* tetragonal RbKBr2 in P4/mmm: r2SCAN+rVV10 valence-band hole effective mass within the ab plane 2.7 m₀, m*h,∥c 3.6 m₀
* tetragonal Cu2AgAu in P4/mmm: r2SCAN meta-GGA unscreened plasma energy of the conduction electrons 8.21 eV, plasmonic quality factor −ε1/ε2 at 633 nm 2.2, solar absorptance of an opaque sample 19 %, luminous transmittance T_lum for a 10 nm thin film 46 %, hyperbolic window width 0.00 eV, average interband ε₂ between 800 and 2500 nm 13
* ScZrCu in Fmmm: r2SCAN meta-GGA shear modulus G 39.3 GPa, Young's modulus (Y) 103 GPa, Poisson's coefficient ν 0.32, density 5.78 g/cc, bulk modulus 93.1 GPa, A^U 0.32
* Ba2YPdO6 in Fm-3m: r2SCAN meta-GGA ⟨μ_spin(Pd)⟩ including induced moments 1 μB
* tetragonal Ti3AuAl2 in P4/mmm: r2SCAN meta-GGA main component Vzz of the EFG tensor at Al -2.52 ×10²¹ V/m², electric field gradient asymmetry η at the aluminum nucleus 0.00, Al quadrupolar coupling magnitude 8.92 MHz, position of the highest-frequency peak in the aluminum NQR spectrum 2.68 MHz
* MgRh2Ga5 in Immm: r2SCAN meta-GGA interband ε2 at 0.5 eV 49, interband ε2 at 0.75 eV 36, interband ε2 at 1 eV 34, interband ε2 at 1.25 eV 42, interband ε2 at 1.5 eV 33, interband ε2 at 2 eV 21
* monoclinic LiSrGdSe3 in C2/m: r2SCAN+rVV10 me* (DOS) 0.47 m₀, effective DOS Nc (T = 300 K) 8.2e+18 per cm³, ΔE to next CB (same spin) 0.71 eV, effective mass of a hole (m*h) 0.96 m₀, density-of-states mass md* for holes 2.0 m₀, VB effective density of states at 300 K 6.9e+19 per cm³
* tetragonal silver tetrabromoaluminate in P-42c: r2SCAN+rVV10 shifted to the HSE06 gap direct absorption onset at α = 1 μm⁻¹ 4.59 eV, calculated absorption onset relative to the band gap 0.22 eV, direct absorption onset at α = 10 μm⁻¹ 5.56 eV, 589 nm absorption coefficient due to k-conserving transitions 0.00 per μm, photovoltaic efficiency limit of a 0.5 μm film from direct optical transitions 0.0 %
* monoclinic AgCuInF6 in C2/c: r2SCAN meta-GGA volume 14.7 A^3/atom
* monoclinic tantalum dioxyfluoride in Cc: r2SCAN meta-GGA electron effective mass m* 0.78 m₀
* orthorhombic BaSrMgSb2 in Cmc2_1: r2SCAN+rVV10 m*h,∥c 0.21 m₀, hole mass along the a-axis 0.93 m₀, effective hole mass parallel to b 1.2 m₀
* MgZn3 in P63/mmc: r2SCAN meta-GGA average QTAIM atomic volume of Mg 5.9 Å3, average QTAIM atomic volume of Zn 18.8 Å3